When KHo2Al7C7 (space group P-6m2) is calculated with r2SCAN meta-GGA, the mean atomic volume is 13.2 Å^3/atom.